## orthorhombic HfO2 (hafnia) (space group Pca2_1, orthorhombic), Zr–Y defect pair (Zr_Hf–Y_Hf), charge 0, spin 1/2, about C1 symmetry, nucleus: Hf with 7 O at 2.08 to 2.21 Å, 2.13 Å from the atom with the most spin
PBEsol on HSE06 geometries results
remark: the electron may be partly the host's own; the isotropic part lacks core polarization
¹⁷⁷Hf Fermi contact hyperfine interaction: -13.0 MHz
dipolar ¹⁷⁷Hf hyperfine coupling constant T (A∥ = a_iso + 2T): -0.37 MHz

## HfZrO4 (HZO) (space group Pc, monoclinic), Co-for-Hf substitution (Co_Hf), polar orthorhombic phase, Hf and Zr in alternate (001) planes, charge 0, spin 5/2, about C1 symmetry, nucleus: Hf with 7 O at 2.01 to 2.35 Å, 3.97 Å from the atom with the most spin
DD-PBE0 on HSE06 geometries results
remark: hardly checked against measurements for such a metal; a lower, rearranged state exists; the isotropic part lacks core polarization
¹⁷⁷Hf Fermi contact hyperfine interaction: -2.19 MHz
dipolar ¹⁷⁷Hf hyperfine coupling constant T (A∥ = a_iso + 2T): -0.05 MHz

## AlN (aluminum nitride), Ti–Hf defect pair (Ti_Al–Hf_Al), charge +1, spin 1/2, about Cs symmetry, nucleus: Hf with 5 N at 2.01 to 2.90 Å, part of the defect, 3.15 Å from the atom with the most spin
PBEsol on HSE06 geometries results
remark: hardly checked against measurements for such a metal; the isotropic part lacks core polarization
¹⁷⁷Hf Fermi contact hyperfine interaction: -3.73 MHz
dipolar ¹⁷⁷Hf hyperfine coupling constant T (A∥ = a_iso + 2T): 2.36 MHz

## alpha-quartz SiO2 (space group P3221), Hf on Si's site next to Hf on Si's site, charge -1, spin 1/2, about C1 symmetry, nucleus: Hf with 4 O at 1.93 to 1.96 Å, part of the defect, 3.04 Å from the atom with the most spin
HSE06 hybrid DFT results
remark: hardly checked against measurements for such a metal; the orbital term is left out, and may be large; the isotropic part lacks core polarization
¹⁷⁷Hf Fermi contact hyperfine interaction: 178 MHz
dipolar ¹⁷⁷Hf hyperfine coupling constant T (A∥ = a_iso + 2T): 15.7 MHz